Calculated properties

At the LAK on r²SCAN geometries level, an O atom (bonded to 2 In and 1 Ga at 1.83 to 2.06 Å) in amorphous InGaZnO4 (a-InGaZnO4) (quenched structure 5, no defects) (remark: such values missed their lab check; a learned potential made the glass) shows a nuclear quadrupole coupling constant C_Q of ¹⁷O of 4.90 MHz.